KRuPb2O6 [P21/c], (010) surface, 12.5 Å film
functional: r2SCAN
calculated E_gap: 0.0 eV

Pt8Ti(100) [I4/mmm], t_film = 8.3 Å
functional: HSE06
calculated E_gap: 0.0 eV

W5Ta6Ti(001) [Immm], t_film = 13.6 Å
functional: HISS
calculated E_gap: 0.0 eV

Rh5ZrSc4(110) [P4/mmm], t_film = 9.1 Å
functional: optB88-vdW
calculated E_gap: 0.0 eV

ZrRuFeSn [P-43m]
functional: HISS
calculated E_gap: 1.6 eV

GaCdPd4 [P1]
functional: HSE06
calculated E_gap: 0.0 eV

P2-CoNaO2
functional: SOGGA
calculated E_gap: 0.8 eV

Pd2PtTe3Se3 [R3], 2D sheet, 3-layer
functional: HSE06+D3(BJ)
calculated E_gap: 0.0 eV

Al4NiCoRu2(100) [I4/mmm], t_film = 6.2 Å
functional: HISS
calculated E_gap: 0.0 eV

corundum-type V2O3(10-11) [R-3c], t_film = 7.9 Å
functional: HSE06
remark: doubtful
calculated E_gap: 0.5 eV
lab value: bulk V2O3 (phase not stated): band gap 0.6 eV (approximate, insulating phase below about 150 K)

Mg2HgS3 [Fdd2], (010) surface, 6.1 Å film
functional: r2SCAN
calculated E_gap: 2.7 eV

Bi2Ca3Sb [P63/mcm]
functional: HSE06
calculated E_gap: 0.0 eV

Al2S2Se [C2/m], 2D sheet, 4-layer
functional: HISS
calculated E_gap: 3.4 eV

cubic Ca2Sn [Fm-3m], (111) surface, 8.6 Å film
functional: r2SCAN
calculated E_gap: 1.1 eV
lab value: bulk Ca2Sn (PbCl2 type, Pnma): band gap 0.9 eV

CuSbS(010) [Pnma], t_film = 7.9 Å
functional: r2SCAN+D3(BJ)
calculated E_gap: 0.0 eV

HfSr2Te4 [Pbam]
functional: r2SCAN
calculated E_gap: 0.7 eV

wurtzite CdSe [P63mc]
functional: PBEsol
calculated E_gap: 0.5 eV
lab value: band gap 1.74 eV (hexagonal)

BaPdZn2 [Cmcm], (001) surface, 7.6 Å film
functional: HSE06
calculated E_gap: 0.0 eV

SnAg2, (100)-cut slab, ~7 Å thick, outermost Sn replaced by Zr
functional: HSE06
calculated E_gap: 0.0 eV

TaSeTe [P3m1], sheet, 4 layers
functional: HSE06+D3(BJ)
calculated E_gap: 0.0 eV

Mg4In3 [P63/m], (0001) surface, 7.9 Å film
functional: HSE06
calculated E_gap: 0.0 eV

GaCrNbC [P63mc]
functional: HSE06
calculated E_gap: 0.0 eV

Zn4HgSeTe4(11-20) [R3m], t_film = 4.3 Å
functional: HSE06
calculated E_gap: 2.9 eV

HgIn2PbICl3 [Cm]
functional: r2SCAN
calculated E_gap: 1.6 eV

InSc2N3(001) [P4/nmm], t_film = 13.6 Å
functional: GW (G₀W₀@r2SCAN)
calculated E_gap: 1.4 eV

GaAu3Mg4 [P4/mmm]
functional: HSE06
calculated E_gap: 0.0 eV

Mn2Fe3Co2 [C2/m], (110) surface, 3.8 Å film
functional: HSE06
calculated E_gap: 0.0 eV

TiIn2O3(100) [Pnma], t_film = 6.0 Å
functional: HSE06
calculated E_gap: 2.3 eV

AgCl(100) [P42/mnm], t_film = 3.5 Å
functional: HSE12
calculated E_gap: 3.7 eV
lab value: bulk AgCl (rock-salt, Fm-3m): band gap 3.3 eV (indirect)

MoV5 [C2/m]
functional: HISS
calculated E_gap: 0.0 eV

Al2Sc(11-20) [P6/mmm], t_film = 11.1 Å
functional: PBEsol
calculated E_gap: 0.0 eV
lab value: bulk Al2Sc (C15 (Cu2Mg type), Fd-3m): band gap 0 eV (a metal, no gap)

Y3PdZn2 [P4/mmm], (110) surface, 5.0 Å film
functional: optB88-vdW
calculated E_gap: 0.0 eV